DFT results

crystal & space group & case & functional & remark & result \\
\hline
Pb4SnSSe4 & I4/m & (100) surface, 9.5 Å film & DFT (r2SCAN) & - & E$_{vac}$ − E$_{CBM}$ 3.54 eV \\
rhombohedral IrCo & R3m & - & SevenNet-l3i5 (machine-learned potential) & not the ground state & E$_f$ 0.04 eV/atom \\
Cd4ZnSeTe4 & Cm & - & hybrid DFT (HSE06) & - & calculated band gap E$_g$ 1.46 eV \\
monoclinic Ag$_3$Sc$_2$AlO$_6$ & C2/m & - & MACE-MPA-0+D3(BJ) (machine-learned potential) & - & Hill shear modulus 54.80 GPa; aggregate Young's modulus Y (VRH) 145.3 GPa; highest Γ-point phonon frequency of the simulation cell 635.5 1/cm; energy relative to the composition-weighted average of AgAlO$_2$ and AgScO$_2$ in their R-3m forms 25.55 meV per atom; Poisson's ratio from the Hill-averaged bulk and shear moduli 0.326; polycrystalline longitudinal elastic wave velocity v$_l$ 6.071 km s⁻¹ \\
triclinic Pt$_4$Cu$_5$Ge & P-1 & - & DFT-PBEsol & without LO-TO splitting & highest phonon wavenumber at q = 0 (without LO–TO splitting) 233 1/cm \\
orthorhombic Ca$_3$Cu$_2$O$_5$ (010) surface & Immm & film thickness 3.8 Å & DFT (r2SCAN) & - & E$_{vac}$ − E$_{CBM}$ 4.06 eV \\
orthorhombic ordered Na$_{0.75}$Li$_{0.25}$S & C222 & - & DFT-PBEsol & - & effective mass of electrons 0.65 m0 \\
NbFe3Ga2 & P-3m1 & (10-10) surface, 7.1 Å film & hybrid DFT (HSE06) & - & net magnetization 1.09 Bohr magnetons per atom \\